zincblende GaN with 25% In cation substitution, stress-free, Ga36In12N48 SQS supercell, one configuration by PBEsol (remark: not checked against measurements) => lattice constant a 4.618 Å